(001) monoclinic SrGa₂O₄ surface (P2₁) / r²SCAN / E_vac − E_VBM: 5.42 eV
Sr4Al6O12Te (I-43m) / HSE / computed direct gap E_g^dir: 3.76 eV / computed fundamental gap including spin–orbit effects: 3.56 eV
(210) cubic Nb₃Bi surface (Pm3̄n) / r²SCAN / work function Φ: 4.02 eV
tetragonal Cu₂InBSe₄ (I4̄) / an optimally tuned hybrid with spin-orbit coupling / computed band gap E_g: 1.80 eV
(112̄0) hexagonal Zn₂InGaO₅ surface (P6₃/mmc) / r2SCAN+rVV10 / depth of the valence band maximum below the vacuum level in semilocal DFT: 6.26 eV / electron affinity E_ea calculated with a semilocal XC functional: 4.47 eV
imiterite (Ag2HgS2) (P21/c), (011) surface / r2SCAN+rVV10 / E_vac − E_VBM: 5.64 eV
(0001) trigonal MgGeTeO₆ surface (P312) / r²SCAN / E_vac − E_VBM: 7.00 eV
orthorhombic CaInCrS₄ (Imma) / HSE / computed band gap E_g: 2.58 eV
monoclinic LuMoO₄ (C2/c) / r²SCAN / shear modulus G: 77 GPa / E: 202 GPa
HfNb2C2 (Immm) / r²SCAN / K_0: 214 GPa
(001) tetragonal AgCuSe₂ surface (P4₂/ncm) / r²SCAN / surface energy γ: 0.30 J m⁻²
orthorhombic ZrAl₂ (Cmmm) / r²SCAN / mass density: 4.48 g/cc / energy above the convex hull of competing phases: 52 meV per atom / cohesive energy E_c: 4.85 eV atom⁻¹ / total DOS at the Fermi energy: 0.29 per eV per atom; vs lab value: ZrAl2 (P63/mmc): density 4.561 g/cm³ (X-ray density)
GaVO4 (I-4) / a fit to the RPA's screening (on r2SCAN's bands) / screening parameter μ: 1.17 Å⁻¹
orthorhombic Hf₄NiN₂ (Cmcm) / r²SCAN / cell volume per atom: 14.4 Å3/atom
rhombohedral AgAsS₂ (R3̄) / HSE / computed band gap E_g: 2.34 eV; vs lab value: AgAsS2 (phase not stated): band gap 1.95 eV
(010) orthorhombic Sc₄Sb₃Te surface (Cmmm) / r²SCAN (remark: on the Sc2SbTe side of (010), next to Sc) / DFT-r2SCAN reaction barrier for CO₂ dissociation from the adsorbed molecular precursor: 1.20 eV / r2SCAN activation energy for CO₂ dissociation from the gas phase: 0.301 eV / final-state energy for CO₂ dissociation onto adjacent sites (r2SCAN): 0.12 eV / TS energy for CO₂ bond scission calculated with the r2SCAN meta-GGA: 0.30 eV